DFT results

Crystal, Symmetry, Functional, Result
Al₅Cu₄Ni, C2/m, r2SCAN, Ni 3d electron count per atom (filled states) 9.0; band center ε_3d − EF of occupied Ni states -2.28 eV; Cu 3d electron count per atom (filled states) 9.7; band center ε_3d − EF of occupied Cu states -4.10 eV; Al 3p electron count per atom (filled states) 2.4; band center ε_3p − EF of occupied Al states -4.07 eV
Mn2IrTe6, P-31m, r2SCAN+rVV10, Mn 3d electron count per atom (filled states) 5.5; band center ε_3d − EF of occupied Mn states -3.49 eV; Ir 5d electron count per atom (filled states) 8.1; band center ε_5d − EF of occupied Ir states -2.88 eV; Te 5s electron count per atom (filled states) 1.9; band center ε_5s − EF of occupied Te states -11.51 eV
Al₄Ga₂Sr₃, P6̄m2, r2SCAN, Ga 4s electron count per atom (filled states) 1.2; band center ε_4s − EF of occupied Ga states -6.44 eV; Ga 4p electron count per atom (filled states) 2.7; band center ε_4p − EF of occupied Ga states -2.04 eV; Al 3p electron count per atom (filled states) 2.6; band center ε_3p − EF of occupied Al states -1.97 eV
AgCuPO4, Pbca, r2SCAN+U, O 2p electron count per atom (filled states) 5.1; O 2p-band center vs. VBM (occupied states) -3.94 eV
Tl₂Na₂B₁₀O₁₇, C2/c, r2SCAN, O 2p electron count per atom (filled states) 4.9; O 2p-band center vs. VBM (occupied states) -3.18 eV
Ga₄Ru₅Hf, P4/mmm, r2SCAN, Ga 4p electron count per atom (filled states) 2.0; band center ε_4p − EF of occupied Ga states -3.83 eV
GaBa₁₁Sb₉, Iba2, r2SCAN+rVV10, Ba 5p electron count per atom (filled states) 6.0; Ba 5p-band center vs. VBM (occupied states) -13.63 eV; Ga 4s electron count per atom (filled states) 1.3; Ga 4s-band center vs. VBM (occupied states) -6.22 eV; Ga 4p electron count per atom (filled states) 2.1; Sb 5s electron count per atom (filled states) 1.8
PtSc₆P₂Se₃, C2/m, r2SCAN, Sc 3d electron count per atom (filled states) 1.9; band center ε_3d − EF of occupied Sc states -3.04 eV; Pt 5d electron count per atom (filled states) 9.0; band center ε_5d − EF of occupied Pt states -3.81 eV; P 3p electron count per atom (filled states) 4.1; band center ε_3p − EF of occupied P states -3.40 eV
La4ZnIn3, P4/mmm, r2SCAN, In 5s electron count per atom (filled states) 1.2; band center ε_5s − EF of occupied In states -5.25 eV; In 5p electron count per atom (filled states) 2.0; band center ε_5p − EF of occupied In states -1.35 eV
CuIrLaCa, Amm2, r2SCAN, La 5d electron count per atom (filled states) 2.3; band center ε_5d − EF of occupied La states -2.46 eV; La 4f electron count per atom (filled states) 0.2; band center ε_4f − EF of occupied La states -1.82 eV; Ir 5d electron count per atom (filled states) 8.3; band center ε_5d − EF of occupied Ir states -2.30 eV
Ti₄ZnN₃, P6₃/mmc, r2SCAN, Zn 3d electron count per atom (filled states) 9.9; band center ε_3d − EF of occupied Zn states -6.88 eV; Ti 3d electron count per atom (filled states) 2.6; band center ε_3d − EF of occupied Ti states -3.06 eV; N 2p electron count per atom (filled states) 4.2; band center ε_2p − EF of occupied N states -5.50 eV
Nb₃O, R3̄c, r2SCAN, Nb 4d electron count per atom (filled states) 4.0; band center ε_4d − EF of occupied Nb states -2.25 eV; O 2p electron count per atom (filled states) 4.8; band center ε_2p − EF of occupied O states -8.36 eV